2H-WSe2 in P63/mmc, vacancy of W next to interstitial H, 2H polytype, at the measured lattice, charge +1, atom: Se with 1 H at 1.49 Å and 2 W at 2.56 Å, 1.5 Å from the defect | r2SCAN ΔSCF (remark: such values missed their lab check, which had only other elements; the ground state's spin is unsure; less sure, as charge may have moved towards the hole) | Se 3d BE shift vs. pristine crystal: 0.93 eV | screening contribution to the Se 3d binding-energy shift with respect to the pristine crystal: 0.15 eV
zinc-blende GaAs in F-43m, #216, selenium-on-arsenic substitution paired with a zinc-on-gallium substitution (Se_As–Zn_Ga), charge 0, atom: Se with 3 Ga at 2.52 to 2.53 Å and 1 Zn at 2.58 Å, part of the defect | r2SCAN ΔSCF (remark: such values missed their lab check, which had only other elements; one k-point can split like atoms by about 0.3 eV) | Se 3d core-level binding energy shift relative to substitutional Se on the As site in charge state +1: -0.41 eV | initial-state contribution to the Se 3d core-level shift relative to substitutional Se on the As site in charge state +1: -0.45 eV | Se 3d XPS shift due to final-state effects (referenced to selenium substituting for arsenic in the +1 charge state): 0.04 eV
molybdenite (MoS2) in P63/mmc, #194, oxygen-on-sulfur substitution paired with a selenium-on-sulfur substitution (O_S–Se_S), 2H polytype, at the measured lattice, charge 0, atom: Se with 3 Mo at 2.51 to 2.54 Å, 5 S at 3.12 to 3.23 Å and 1 O at 3.19 Å, part of the defect | HSE06 ΔSCF on r2SCAN geometries (remark: such values missed their lab check, which had only other elements) | Se 3d core-level binding energy shift relative to substitutional Se on the S site in charge state 0: -0.04 eV
sphalerite ZnSe, phosphorus-on-selenium substitution (P_Se), charge -1, atom: Se with 4 Zn at 2.44 to 2.50 Å, 4.0 Å from the defect | PBEsol ΔSCF on r2SCAN geometries (remark: such values missed their lab check, which had only other elements) | Se 3d BE shift vs. pristine crystal: -0.38 eV